{"compound": "fourth transition state in the aqueous cleavage of the Si-O bond of Si(OH)F2-OSiH3 (a cluster model of SiO2) by two HF", "system": "3 further explicit waters, etchant at 1 mol/L, its parts already together, associative path; at this point: Si-F forms and H transfer", "method": "B3LYP-D4/C-PCM", "r(Si–O_leaving) [Å]": 1.663, "imaginary-mode frequency ν_i (magnitude) [cm-1]": 100, "internuclear distance of the nascent Si–F bond [Å]": 2.264, "bond angle between the attacking and departing groups [degrees]": 179}
{"compound": "tetragonal (P42/nmc) ZrO2 with Gd on 6.25% of the cation sites, Si on 3.12% of the cation sites and compensating vacancies on 1.56% of the O sites", "system": "stress-free, one quasi-random Zr29Gd2SiO63 cell", "method": "r2SCAN+rVV10", "Q_Bader(Gd), mean [e]": 2.23, "Q_Bader(Zr), mean [e]": 2.69, "Q_Bader(Si), mean [e]": 3.30, "Q_Bader(O), mean [e]": -1.36}
{"compound": "BaOs4Sb12 skutterudite", "system": "at the r2SCAN equilibrium geometry", "method": "DFT-r2SCAN", "ballistic conductance per unit area across the (001) plane [×10¹⁵ S/m²]": 0.214, "ballistic conductance per unit area across the (110) plane [×10¹⁵ S/m²]": 0.222, "ballistic conductance per unit area across the (111) plane [×10¹⁵ S/m²]": 0.226}
{"compound": "H⁻ formation from gaseous C2H5 by electron-induced ion-pair dissociation, leaving C2H4⁺", "system": "parent molecule: ethyl radical", "method": "CCSD(T)//ωB97X-D3(BJ)", "remark": "not checked against measurements", "thermochemical threshold at 0 K [eV]": 11.24}
{"compound": "the gas-phase dissociation CFBr2 → CBr2 + F", "method": "r2SCAN-D4//ωB97X-D3(BJ)", "remark": "not checked against measurements", "bond dissociation energy (BDE) at 0 K [eV]": 4.41}
{"compound": "the aqueous equilibrium [Hf(OH)4(H2O)2] ⇌ [Hf(OH)5(H2O)]⁻ + H⁺", "method": "ωB97M-V/SMD//B3LYP-D4 with 12 explicit outer waters plus a DLPNO-CCSD(T) correction found without them", "remark": "the same calculation in ωB97M-V/SMD missed its lab check; the method's mean absolute error on like measurements is 1.9 log units", "negative base-10 logarithm of the acid dissociation constant at 25 °C": 8.1}
{"compound": "α-Al2O3", "space_group": "R-3c", "system": "C on Al's site, charge +2, spin 1/2, about C1 symmetry, nucleus: Al with 6 O at 1.85 to 1.97 Å, 3.36 Å from the atom with the most spin", "method": "r2SCAN on HSE06 geometries", "remark": "the isotropic part lacks core polarization", "²⁷Al Fermi contact coupling A_iso [MHz]": -6.23, "²⁷Al dipolar hyperfine coupling b (A_∥ = a_iso + 2b) [MHz]": 0.47}
{"compound": "regular Si–O bond near the a-SiO2/a-InGaZnO4 interface (model 2)", "system": "0.8 Å into the amorphous SiO2 from interface 2, total charge 0, reaction: Si-O + H2O → Si-OH + H-O", "method": "RPBE", "remark": "one path at one site in one model; an end point may not be fully relaxed; more than one step, with one saddle converged; no saddle lies above both ends; not checked against measurements", "ΔE‡ (forward) [eV]": 0.80}
{"compound": "Pt1 Sn4", "space_group": "Ccce", "system": "r2SCAN-relaxed structure, c < a < b", "method": "PBEsol + Boltzmann transport with a constant mean free path", "remark": "the same calculation in r2SCAN missed its lab check; a component's sign depends on the scattering that is assumed", "ordinary Hall coefficient R_0 at 295 K in a weak field parallel to a (negative for electron-like carriers) [×10⁻¹⁰ m³/C]": -3.88, "ordinary Hall effect (OHE) coefficient in a weak b-axis magnetic field at 295 K (negative for electrons) [×10⁻¹⁰ m³/C]": 4.83, "ordinary weak-field Hall coefficient at 295 K with the field along the c axis (negative for electron-like carriers) [×10⁻¹⁰ m³/C]": 2.50, "ordinary Hall coefficient R_0 in the weak-field limit at 295 K, averaged over directions (negative for electron-like carriers) [×10⁻¹⁰ m³/C]": 1.15}
{"compound": "(101) surface of α-cristobalite SiO2 with a single-silanol density of 4.9 nm⁻²", "system": "surface O atom (bonded to Si, and to Si of the adsorbate; level with the adsorbate-free surface's top heavy atom) beside the adsorbed product of the step O-SiMe2(NMe2)* + H → O-SiMe2(NMeCH2)* + H2 (earlier: SiMe2(NMe2)2 binds at O-H and loses NMe2 as HNMe2), 0.61 nm⁻² coverage", "method": "PBEsol ΔSCF on r2SCAN+rVV10 geometries", "remark": "its lab check passed, but had no case like this; the product may have lower forms", "O 1s XPS peak position on a binding-energy scale zeroed at the adsorbate-free surface's vacuum level and calibrated with one measured line [eV]": 537.67, "E_B(O 1s) − E_B(substrate O 1s) [eV]": -0.27}
{"compound": "bare Mo(110) versus amorphous SiO2 with 4.1 OH per nm²", "system": "initial uptake of tricarbonyl(trimethylenemethane)ruthenium after the inhibitor acetic acid (100 Pa; a layer with a one-molecule gap in each cell wherever it stays), precursor at 10 Pa", "method": "transition-state theory on rev-vdW-DF2//r2SCAN+rVV10 (no better than guessing on published processes)", "remark": "this method missed its lab check on sticking probabilities; first steps on ideal surfaces, not a film's selectivity; one patch of a glass that a learned potential made; the limits are for a further step that takes 1 s or no time; the reference surface relaxed to a lower form; the slab has a lower form; this approach missed its lab check on selectivity", "lower bound on the base-10 logarithm of the uptake rate on Mo(110) relative to SiO2 at 150 °C": 6.4, "upper bound for the uptake rate on Mo(110) relative to that on SiO2, as log10, at 150 °C": 7.9}
{"compound": "aqueous oxidation of the Si-C bond of Si(OSiH3)3-CH3 (a cluster model of a low-k organosilicate) by HO2⁻", "system": "with 3 extra water molecules treated explicitly, 1 mol L⁻¹ etchant, oxidation via a multistep mechanism", "method": "LC-ωPBE-D3(BJ)/SMD//B3LYP-D4", "remark": "this method missed its lab check", "free energy of activation ΔG_act (25 °C, max. rise from reactants or any prior minimum) [kJ mol⁻¹]": 147.9, "log10 of the pseudo-first-order Eyring rate constant per bond in s⁻¹ at 25 °C and 1 mol/L etchant": -13.1}
{"compound": "otherwise H-covered Si(001)-2×1", "system": "band of the antisymmetric Si-H stretch of SiH2 bonded to Ge and Si (one mode per cell) at the reacting site after the step Si2H6(g) → Si2H5* + H* (at the two atoms of one dimer (bare Si and bare Ge)), 2.4 nm² cell", "method": "r2SCAN+rVV10", "remark": "the product may have lower forms", "ν̃_harm [cm-1]": 2193, "ν_anh (Morse estimate) [cm-1]": 2114, "harmonic freq. (deuterated, H → D) [cm-1]": 1583}
{"compound": "Al(CH3)2BrCl* → Al(CH3)2Cl* + Br* on the Al-terminated Al3Ti(110) surface", "method": "RPBE//rev-vdW-DF2", "E_TS − E_IS, with the adsorbed reactant as initial state [eV]": 0.60}
{"compound": "Mg1 O1", "space_group": "Fm-3m", "system": "Mg recoil, PKA coordinated by 6 O, 184-atom supercell, 0 K, recoil direction [0.39 -0.47 -1], 32° from the direction to a bonded neighbor, impact parameter 1.1 Å with the O atom 1.8 Å ahead", "method": "r2SCAN molecular dynamics", "peak kinetic energy of any non-PKA atom (35.7 eV recoil) [eV]": 8.1, "peak kinetic energy of any non-PKA atom (42.8 eV recoil) [eV]": 11.7, "peak kinetic energy of any non-PKA atom (51.4 eV recoil) [eV]": 15.7, "peak kinetic energy of any non-PKA atom (56.3 eV recoil) [eV]": 17.5, "peak kinetic energy of any non-PKA atom (61.6 eV recoil) [eV]": 19.1}
{"compound": "clean Si–Co–Si-terminated CoSi2(111)", "system": "etch step NF3(g) → F (on 1 Si) + NF2 (near the surface, with no covalent bond to it) (NF3 breaking its N-F bond), periodic surface cell, 1.10 nm² in area", "method": "transition-state theory on rev-vdW-DF2//r2SCAN+rVV10", "remark": "not checked against measurements; the path was followed in a higher electronic state", "log10 r (r in s⁻¹ per free site) from the gas phase at 1 Torr, 25 °C": 1.8, "log10 r (r in s⁻¹ per free site) from the gas phase at 1 Torr, 250 °C": 2.5, "log10 r (r in s⁻¹ per free site) from the gas phase at 1 Torr, 600 °C": 3.0, "log10 of the surface reaction rate constant in s⁻¹ at 25 °C, from the adsorbed state": 10.3}